| crystal | symmetry | case | method | result | experiment |
|---|---|---|---|---|---|
| La2FePdO6 | C2/m, monoclinic | transition: Curie | r2SCAN linear response | Curie-Weiss temperature by linear response 15 K | - |
| ScFe2Ir5 | I4/mmm, tetragonal | transition: Néel | r2SCAN linear response | Curie-Weiss temperature by linear response -572 K | - |
| alpha-MnSe | - | transition: Néel | r2SCAN linear response | Curie-Weiss temperature by linear response -367 K; magnon bandwidth by linear response 23 meV; magnon speed by linear response 12.6 km/s | Curie-Weiss temperature -366 K (α, 303 to 433 K, magnetic susceptibility) |
| BaCrTe2 | Cmcm, orthorhombic | transition: Néel | r2SCAN linear response | Curie-Weiss temperature by linear response -461 K; magnon bandwidth by linear response 71 meV; magnon speed by linear response 31.5 km/s | - |